Simulation summary

We ran DFT (r2SCAN) on an H atom (of a hydroxyl; nearest O at 0.972 and 2.17 Å; its O has Ga at 1.89 Å (which has 4 O), Ga at 1.92 Å (4 O)) at interstitial H (charge +1; as a hydroxyl; nearest metals Ga at 2.4 Å, Ga at 2.5 Å, Ga at 2.9 Å, Ga at 3.1 Å and Zn at 3.3 Å) in gallium zinc oxide (amorphous, 5 Ga per 1 Zn) (remark: such values missed their lab check, which had only other elements; a learned potential made the glass) and found that its quadrupolar coupling C_Q(²H) is 0.276 MHz and its EFG asymmetry parameter η is 0.09.

When an H atom (of a hydroxyl; nearest O at 0.968 and 1.97 Å; its O has Zn at 2.07 Å (which has 5 O), Zn at 2.13 Å (4 O), In at 2.36 Å (6 O)) at interstitial H (charge +1; as a hydroxyl; nearest metals Zn at 2.5 Å, Zn at 2.5 Å, Zn at 2.7 Å, Zn at 2.7 Å and In at 2.8 Å) in indium zinc oxide (amorphous, 1 In per 2 Zn) is calculated with LAK on r2SCAN geometries (remark: such values missed their lab check, which had only other elements; a learned potential made the glass), the quadrupolar coupling C_Q(²H) is 0.289 MHz and the EFG asymmetry parameter η is 0.05.

We ran LAK on r2SCAN geometries on an H atom (of a hydroxyl; nearest O at 0.972 and 2.18 Å; its O has Ga at 1.88 Å (which has 5 O), Zn at 2.01 Å (5 O)) at interstitial H (charge -1; as a hydroxyl; nearest metals Ga at 2.4 Å, Zn at 2.5 Å, Zn at 2.7 Å, Ga at 3.2 Å and Ga at 3.2 Å) in gallium zinc oxide (amorphous, 2 Ga per 1 Zn) (remark: such values missed their lab check, which had only other elements; a learned potential made the glass; metals trap two of the electrons) and found that its quadrupolar coupling C_Q(²H) is 0.274 MHz and its EFG asymmetry parameter η is 0.06.

We ran LAK on r2SCAN geometries on an H atom (neighbours Ga at 1.60 Å (which has 4 O), Zn at 1.84 Å (4 O); nearest O at 2.32 and 2.49 Å) at an O vacancy with one H 3.7 Å away (charge -1; as H on metal; the missing O was bonded to 1 Ga and 3 Zn; the metals nearest to the vacant site are Ga at 1.3 Å, Ga at 1.7 Å, Zn at 2.3 Å, Zn at 3.3 Å and Zn at 3.4 Å) in amorphous mixed oxide of indium, gallium and zinc in the atomic proportions 1:3:6 (remark: such values missed their lab check, which had only other elements; a learned potential made the glass; metals trap two of the electrons, and in HSE06 such forms are almost never as stable as charge +1) and found that its quadrupolar coupling C_Q(²H) is 0.060 MHz and its EFG asymmetry parameter η is 0.56.

When an H atom (neighbours Ga at 1.77 Å (which has 4 O), Ga at 1.77 Å (4 O); nearest O at 2.48 and 2.53 Å) at an O vacancy holding two H (charge +2; as one H on metal and a hydroxyl; the missing O was bonded to 3 Ga; nearest metals Ga at 1.8 Å, Ga at 1.8 Å, Ga at 2.3 Å, Ga at 2.9 Å and Ga at 3.3 Å) in amorphous Ga2O3 is calculated with DFT (r2SCAN) (remark: such values missed their lab check, which had only other elements; a learned potential made the glass), the quadrupolar coupling C_Q(²H) is 0.063 MHz and the EFG asymmetry parameter η is 0.38.

When an H atom (of a hydroxyl; nearest O at 1.022 and 1.49 Å; its O has Ga at 1.99 Å (which has 5 O), Ga at 2.01 Å (6 O), In at 2.31 Å (6 O)) at interstitial H (charge +1; as a hydroxyl; nearest metals Ga at 2.4 Å, Ga at 2.4 Å, Ga at 2.4 Å, In at 2.8 Å and In at 2.9 Å) in indium gallium oxide (amorphous, 2 In per 1 Ga) is calculated with LAK on r2SCAN geometries (remark: such values missed their lab check, which had only other elements; a learned potential made the glass), the quadrupolar coupling C_Q(²H) is 0.137 MHz and the EFG asymmetry parameter η is 0.12.

We ran HSE06 on r2SCAN geometries on an H atom (neighbours Ga at 1.61 Å (which has 3 O), Zn at 1.91 Å (3 O); nearest O at 2.62 and 2.70 Å) at an O vacancy holding one H (charge +1; as H on metal; the missing O was bonded to 2 Ga and 1 Zn; nearest metals Ga at 2.1 Å, Zn at 2.3 Å, Ga at 2.4 Å, Ga at 3.0 Å and Zn at 3.2 Å) in gallium zinc oxide (amorphous, 1 Ga per 2 Zn) (remark: such values missed their lab check, which had only other elements; a learned potential made the glass; includes a lasting rearrangement of the glass) and found that its quadrupolar coupling C_Q(²H) is 0.057 MHz and its EFG asymmetry parameter η is 0.54.

When an H atom (neighbours Zn at 1.56 Å (which has 3 O); nearest O at 2.61 and 2.67 Å) at interstitial H (charge -1; as H on metal; nearest metals Zn at 1.6 Å, Zn at 2.4 Å, Zn at 2.4 Å, Zn at 2.7 Å and Zn at 3.2 Å) in indium zinc oxide (amorphous, 1 In per 3 Zn) is calculated with DFT (r2SCAN) (remark: such values missed their lab check, which had only other elements; a learned potential made the glass; usually not the lowest form at this charge; includes a lasting rearrangement of the glass), the quadrupolar coupling C_Q(²H) is 0.071 MHz and the EFG asymmetry parameter η is 0.05.